* GaN (gallium nitride), H_i-In_Ga pair, net spin moment: 1 μB for charge 0, 0 μB for charge -1, metastable defect configuration for charge 0: DD-r²SCAN (remark: one charge is never the lowest (negative U); the pair isn't bound at some charges; such values missed their lab check) PL band width W(0 K) for hole capture by the -1 state 0.42 eV
* cubic yttria, Cl_O center, spin state with total moment 0 μB for defect charge +1 and 1 μB for defect charge 0: hybrid DFT (HSE06) (remark: the host also self-traps holes; such values missed their lab check) PL band width W(0 K) for hole capture by the 0 state 0.55 eV
* monoclinic gallium(III) oxide, Bi_Ga center, Ga site surrounded by 6 O atoms averaging 2.00 Å away, m_tot(q = +1) = 1 μB, m_tot(q = 0) = 0 μB: DFT (r2SCAN) (remark: such values missed their lab check) full width at half maximum of the emission band at 0 K for electron capture at charge +1 0.51 eV
* rutile germania in P42/mnm, tetragonal, Os_Ge center, spin state with total moment 0 μB for defect charge +2 and 1 μB for defect charge +1: hybrid DFT (HSE06) (remark: such values missed their lab check) full width at half maximum of the emission band at 0 K for electron capture at charge +2 0.58 eV